Calculated properties

1. N on O's site in amorphous In-Ga-Zn oxide (In:Ga:Zn = 2:2:1), at an O site originally bonded to Zn at 1.91 Å, In at 2.14 Å, In at 2.18 Å, In at 2.25 Å: HSE06 (remark: a learned potential made the glass; not checked against measurements, and a related check on crystals missed; a single hole may be bound too weakly; one site in one model) effective correlation energy U 0.27 eV
2. regular C-C bond with added 2 F near the interface of SiO2 on the polar faces of 4H-SiC (model 4), distance from interface 1 1.1 Å, within 4H-SiC, (0001) Si-face in contact with SiO₂: HSE06 (remark: one site in one model; a metastable level; the passivant doesn't stay bonded at the defect; the defect moves or rebonds away from this site; this method missed its lab check) transition level above valence band of 4H-SiC (0/-1) 1.97 eV, transition level above valence band of 4H-SiC (-1/-2) 1.65 eV
3. c-Si, pair made of substitutional C and Co in an interstitial position (C_{Si}–Coᵢ), charge 0, spin 1/2, about C2v symmetry, nucleus: Si with 4 Si at 2.35 to 2.40 Å and 1 Co at 2.50 Å, 2.5 Å from the atom with the most spin: HSE06 net spin on the atom (in its Voronoi cell) -0.026 electrons, net p spin on the atom (in its PAW sphere) -0.006 electrons, net d spin on the atom (in its PAW sphere) -0.001 electrons
4. the aqueous cleavage of the Si-F bond of SiH2(SiH3)-F (a cluster model of silicon after a halogen's etch) by acid hydrolysis with H3O⁺, 3 further explicit waters, etchant at 1 mol/L, associative path: DLPNO-CCSD(T)/CBS//B3LYP-D4 plus ωB97M-V/SMD solvation (remark: this method missed its lab check; the change with temperature is unreliable; probably too high, as the hydronium must stay beside the bond) log10 of the Eyring rate per bond in s⁻¹ (80 °C, 1 mol/L of etchant) -0.6, log10 of the Eyring rate per bond in s⁻¹ (160 °C, 1 mol/L of etchant) 0.3